According to HISS, zirconium titanium nitride (ZrTi₂N₃) (P4/nmm) has a volume per atom of 10.2 Å3/atom. According to r²SCAN, TiMo₅IrAg intermetallic (Pmm2) has a volume per atom of 15.6 Å3/atom.